First-principles data

crystal  case  method  remark  lower limit of log10 of the uptake rate on H-covered Co over that on SiO2 (150 °C)  lower limit of log10 of the uptake rate on H-covered Co over that on SiO2 (250 °C)  lower limit of log10 of the uptake rate on H-covered Co over that on SiO2 (350 °C)  upper limit of log10 of the uptake rate on H-covered Co over that on SiO2 (150 °C)  upper limit of log10 of the uptake rate on H-covered Co over that on SiO2 (250 °C)  upper limit of log10 of the uptake rate on H-covered Co over that on SiO2 (350 °C)
Co(0001), with a full layer of H in fcc hollows versus amorphous SiO2 with 4.1 OH per nm²  initial uptake of HfCl4 with no inhibitor, precursor at 10 Pa  transition-state theory on r²SCAN+rVV10 (no better than guessing on published processes)  this method missed its lab check on sticking probabilities; first steps on ideal surfaces, not a film's selectivity; one patch of a glass that a learned potential made; the limits are for a further step that takes 1 s or no time; the slab has a lower form; this approach missed its lab check on selectivity; uptake on H-covered Co may be too high  -19.3  -18.9  -18.5  -8.2  -7.5  -7.0